Within r2SCAN meta-GGA, neutral interstitial Si in monoclinic Ga<sub>3</sub>SiCN<sub>3</sub> (Pm) (32-atom simulation cell, with respect to the elemental phases) is found to have a formation energy E<sub>f</sub> of 8.82 eV. Mo3Re2S7Te3 (Cm) was studied in r²SCAN+D3(BJ), where its lattice constant a equals 13.14 Å, its lattice parameter b equals 3.219 Å, its lattice parameter c equals 15.05 Å, its crystallographic density D<sub>x</sub> equals 6.945 g/cm3, its average nearest-neighbor distance ⟨d<sub>NN</sub>⟩ equals 2.437 Å and its lattice parameter β (conventional cell) equals 107.9 deg. Within HISS, neutral Li in an interstitial position in orthorhombic V<sub>3</sub>O<sub>7</sub> (vanadium oxide) (Pmmn) (supercell of 40 atoms) (remark: doubtful) is found to have a calculated max. energy gap near E<sub>F</sub> of 1.440 eV. A neutral Ca vacancy defect in rhombohedral CaLaAsSe (R3m) (supercell of 28 atoms) was studied in DFT (PBEsol) (remark: doubtful: the moment doesn't fit the electron count, so bands are partly filled on this k-mesh), where its total spin magnetic moment of the cell equals 1.852 μ_B and its highest spin magnetic moment among all atomic sites equals 0.298 μ_B. Within N12, orthorhombic intermetallic Ba<sub>6</sub>Mg<sub>5</sub>Ag (Cmmm) (remark: doubtful: it includes the strain energy of another functional's geometry) is found to have a formation energy from the elements of -0.01 eV per atom. Y3GaSi3 (Imm2) was studied in PET-MAD-S 1.6 (machine-learned potential), where its volume per atom equals 21.1 Å³ per atom. Within r2SCAN meta-GGA, substitutional Pd on the Ge site (site 1 of 3) in trigonal IrGe<sub>4</sub> (iridium germanide) (P3<sub>1</sub>21) (site fraction 1/24) is found to have a lattice constant a of 6.225 Å, a lattice parameter c of 7.801 Å, a mean dopant–neighbour distance over the 9 closest atoms of 2.779 Å and a relative change in volume per atom of -0.303 %. Within DFT (PBEsol), the (100) surface plane of tetragonal La<sub>2</sub>YSb<sub>2</sub> (lanthanum yttrium antimonide) (P4/mbm) (film thickness 12.5 Å) is found to have a work function Φ of 3.27 eV. Within HSE06 hybrid DFT, the (10-10) surface of Ca3Mg3In2Ga (P-62m) (13.7 Å film) (remark: doubtful) is found to have an electronic density of states near the Fermi level (within about 0.2 eV) of 0.449 states/eV per atom. The (001) surface plane of orthorhombic CsGaBr<sub>4</sub> (cesium gallium bromide) (Pnma) (film thickness 10.0 Å) was studied in HSE06 hybrid DFT, where its specific surface energy equals 0.03 J/m2. Within DFT-LDA, a neutral Al vacancy defect (site 3 of 3) in monoclinic In<sub>3</sub>Ga<sub>2</sub>Al<sub>3</sub>As<sub>8</sub> (indium gallium aluminum arsenide) (Cm) (48-atom simulation cell, with respect to the elemental phases) (remark: doubtful: it includes the strain energy of another functional's geometry) is found to have a formation energy E<sub>f</sub> of 3.25 eV. A neutral Cl vacancy defect in monoclinic Rb<sub>2</sub>OsF<sub>2</sub>Cl<sub>4</sub> (C2/m) (36-atom simulation cell, with respect to the elemental phases) was studied in DFT (PBEsol), where its formation energy E<sub>f</sub> equals 2.89 eV.